Computed values

Crystal & Space group & Theory & Electronic density of states near the Fermi level (within about 0.4 eV) [states/eV per atom] \\
\hline
Hf4Mo3 & C2/m & DFT (PBEsol) & 1.246 \\